BaMgAg2V2O8 (P-3)
functional: HSE06 hybrid DFT
atomic volume: 13.7 Å³ per atom

MgY2F8 (C2/m), +1.5% uniaxial strain along [010]
functional: r2SCAN meta-GGA
maximum first-shell bond length around magnesium: 2.015 Å
average strain perpendicular to the loading direction: -0.304 %

Sr3Fe2PbO9 (P-3m1, No. 164)
functional: vdW-DF2
remark: doubtful: it includes the strain energy of another functional's geometry
formation energy per atom: -2.22 eV/atom

Sr3Ti2PbO9 (P-3m1, No. 164)
functional: HSE06 hybrid DFT
formation energy per atom: -2.71 eV/atom

V2ZrS5Te (P3m1, No. 156)
functional: HSE06+D3(BJ)
calculated E_gap: 0.00 eV

ScInGa2N4 (P3m1, No. 156), P = 3 GPa
functional: HSE06 hybrid DFT
calculated E_gap: 2.29 eV

Co2HfGa (P4/mmm, No. 123), under biaxial strain of +3% in the (001) plane, other dimensions fixed
functional: r2SCAN meta-GGA
remark: without LO-TO splitting
highest-frequency Γ mode without LO–TO splitting: 206 cm-1

CdHg5S2Se4 (P1, No. 1)
functional: DFT (PBEsol)
remark: without LO-TO splitting
highest-frequency Γ mode without LO–TO splitting: 265 cm-1

Ni2AuIn (P4/mmm, No. 123)
functional: optB88-vdW
wavenumber of the lowest-lying optical phonon at the Brillouin zone centre (negative if imaginary): 88.67 cm-1

YAgTeSe (Cmm2, No. 35)
functional: WC
remark: doubtful: it includes the strain energy of another functional's geometry
formation energy per atom: -1.06 eV/atom

LaPdAs (I41md, No. 109)
functional: DFT (PBEsol)
DOS near EF (about ±0.2 eV): 0.490 states/eV per atom
GH: 36.88 GPa
Hill-averaged Young's modulus: 99.09 GPa
elastic modulus C11: 151.4 GPa
elastic modulus C12: 75.92 GPa
elastic modulus C13: 76.89 GPa

Ba2IrO4 (I4/mmm, No. 139)
functional: DFT (PBEsol)
remark: without LO-TO splitting
highest-frequency Γ mode without LO–TO splitting: 593 cm-1